Simulation summary

Ti4Co7Ge6 (titanium cobalt germanide) (Im-3m), tungsten-for-germanium substitution (W_Ge), 1 in 12
functional: HSE06 hybrid DFT
remark: doubtful: it includes the strain energy of another functional's geometry
energy of substitution: 1.32 eV

SrTiO3 (R-3c), Ba substituting for Sr, 1 in 8
functional: HSE06 hybrid DFT
remark: doubtful
energy of substitution: 0.34 eV

Ru5PdGa6 (C2/m), Zn substituting for Ga (next to 6 Ga, 1 Pd and 7 Ru), 1 in 12
functional: r2SCAN meta-GGA
energy of substitution: 0.73 eV

intermetallic Ti6Pt7Al16 (Fm-3m), nickel-for-platinum substitution (Ni_Pt) (site 1 of 2), 1 in 7
functional: MACE-MPA-0 (machine-learned potential)
energy of substitution: 1.02 eV

intermetallic La2Ir2Ni (C2/m), platinum-for-iridium substitution (Pt_Ir), 1 in 12
functional: DFT (PBEsol)
energy of substitution: -0.79 eV

Ga4BAs5 (I-4), Ge substituting for As (next to 4 Ga), 1 in 15
functional: r2SCAN meta-GGA
energy of substitution: 1.53 eV

BaPd4BiP2 (barium palladium bismuth phosphide) (P4/mmm), antimony-for-bismuth substitution (Sb_Bi), 1 in 4
functional: r2SCAN+SOC
remark: doubtful: it includes the strain energy of another functional's geometry
energy of substitution: -0.58 eV

InGa5PAs5 (P2), oxygen-for-arsenic substitution (O_As) (site 3 of 3), 1 in 10
functional: r2SCAN+D4
energy of substitution: -0.51 eV

Al3NP2 (Imm2), carbon-for-nitrogen substitution (C_N), 1 in 9
functional: MACE-MPA-0 (machine-learned potential)
energy of substitution: 2.60 eV

HfZr2Ti3N6 (P2/m), C substituting for N (next to 4 Ti and 2 Zr), 1 in 12
functional: r2SCAN+SOC
remark: doubtful: it includes the strain energy of another functional's geometry
energy of substitution: 1.36 eV

CuHf2Bi3 (P-4m2), Zn substituting for Cu, 1 in 4
functional: HSE06 hybrid DFT
remark: doubtful: it includes the strain energy of another functional's geometry
energy of substitution: -0.28 eV

Mo3Zn (Pm-3n), Cd substituting for Zn, 1 in 8
functional: HSE06 hybrid DFT
remark: doubtful: the cell isn't fully relaxed
energy of substitution: 1.34 eV